[r²SCAN with HSE06 band edges] B4 ZnO, Ir_{Zn} (remark: such peaks were too low in GaN): emission peak energy for radiative hole capture in charge state +1 = 0.68 eV